crystal	theory	remark	result
Ni–La–P glass (69 at.% Ni, 25 at.% La and 6 at.% P)	r²SCAN	a learned potential made the glass; this method failed its lab check	thermal conductivity at 100 K 1.41 W/(m·K); thermal conductivity at 150 K 1.97 W/(m·K); thermal conductivity at 200 K 2.52 W/(m·K); thermal conductivity at 250 K 3.06 W/(m·K); thermal conductivity at 400 K 4.71 W/(m·K); thermal conductivity at 500 K 5.85 W/(m·K)
Ga–As–Te glass (14 at.% Ga, 7 at.% As and 79 at.% Te)	a learned potential	-	density ρ 5.500 g/cm^3; number density 28.602 atoms/nm³; average CN 2.603